First-principles data

Zr3Pd4 (R-3, #148)
functional: r2SCAN+rVV10
density of states within about 0.4 eV of the Fermi level: 0.701 states/eV per atom

lizardite (Mg3H4Si2O9) (P31m, #157), free-standing 2D crystal, 1-layer slab
functional: HSE12
theoretical band gap: 5.24 eV

Sc2TiGa9 (P4/mmm, #123), Si substituting for Ga (site 4 of 4), sublattice concentration 1/18
functional: rev-vdW-DF2
density of states within about 0.4 eV of the Fermi level: 0.429 states/eV per atom

RbAgBr3 (I4/m, #87), neutral Rb vacancy, 30-site supercell
functional: DFT-PBEsol
density of states within about 0.4 eV of the Fermi level: 0.365 states/eV per atom

UO2Br (Cmcm, #63), free-standing 2D crystal, 1-layer slab
functional: rVV10
ionization energy: 5.78 eV

fluorite-type platinum dialuminide (Fm-3m, #225), Lu substituting for Pt, sublattice concentration 1/16
functional: r2SCAN+SOC
density of states within about 0.4 eV of the Fermi level: 0.364 states/eV per atom

Sb2SSe2 (Cm, #8)
functional: r2SCAN+D3(BJ)
bulk modulus: 36 GPa

Rh2InSn (I4/mmm, #139)
functional: WC
remark: without LO-TO splitting
top optical phonon: 178 cm-1

NbW3Co2Ni2Ge4 (Pm, #6)
functional: hybrid DFT (HSE06)
energy of formation: -0.05 eV/atom

Ti2ZnSn (P4/mmm, #123), neutral Zn vacancy, relative to the pure elements, supercell of 32 atoms
functional: DFT-PBEsol
defect formation energy: 1.91 eV

enargite-type Cu3SbS4, N substituting for S (site 2 of 3), sublattice concentration 1/16
functional: DFT-PBEsol
density of states within about 0.4 eV of the Fermi level: 0.340 states/eV per atom

rhombohedral ScCuO2, Te substituting for Cu, sublattice concentration 1/7
functional: DFT (r2SCAN)
net spin moment of the cell: 1 μB
largest spin moment on one atom: 0.121 μB

SrAg2GeS4 (I222, #23)
functional: DFT-PBEsol
remark: doubtful: the gap is so narrow that the bands may be inverted
hole mass (harmonic mean over directions): 0.373 m_e

NiAs-type PtSn (P63/mmc, #194), Y substituting for Pt, sublattice concentration 1/16
functional: PET-OMAD-S (machine-learned potential)
substitution energy: 1.18 eV

(11-20) Ni5Cu surface (P-6m2, #187), 7.4 Å thick film
functional: hybrid DFT (HSE06)
remark: doubtful: the cells may be in different spin or electronic states, so their differences needn't come from the stated change
density of states within about 0.2 eV of the Fermi level: 0.216 states/eV per atom
spin polarisation near the Fermi level: -0.26 %
largest spin moment on one atom: 1.056 μB

In3Te4 (R-3m, #166), B substituting for Te (3-fold site), sublattice concentration 1/16
functional: OFR2
remark: doubtful
density of states within about 0.4 eV of the Fermi level: 0.235 states/eV per atom

(11-20) SrAuAs surface (P-6m2, #187), 4.4 Å thick film
functional: N12-SX
remark: doubtful: this k-mesh is coarse for a metal
electron affinity: 2.51 eV

TaW2SnS8 (P3m1, #156), neutral antisite Ta on the W sublattice (site 2 of 2), 36-site supercell
functional: hybrid DFT (HSE06)
density of states within about 0.4 eV of the Fermi level: 0.236 states/eV per atom

Mg3MoO6 (R3, #146), neutral Mo vacancy, 70-site supercell
functional: DFT-PBEsol
net spin moment of the cell: 6 μB
largest spin moment on one atom: 0.754 μB

ZnHg2In3P3S3 (Cm)
functional: DFT-PBEsol
energy of mixing from HgInPS and ZnInPS in the R3m structure: -4.748 meV/atom

Ga5Al2As4Sb3 (P1, #1), neutral antisite Sb on the Al sublattice (next to 3 As and 1 Sb), relative to the pure elements, supercell of 42 atoms
functional: DFT (LDA)
remark: doubtful: it includes the strain energy of another functional's geometry
defect formation energy: 1.92 eV

BaLaPd2P2 (P-3m1)
functional: DFT (r2SCAN)
volume: 22.8 Å³/atom

Zr2CoNi (P21/m, #11)
functional: rVV10
density of states within about 0.2 eV of the Fermi level: 0.846 states/eV per atom

Mg2Pd4In3 (P-3m1, #164), Au substituting for Pd (14-fold site), sublattice concentration 1/16
functional: PET-OMat-S (machine-learned potential)
substitution energy: 0.40 eV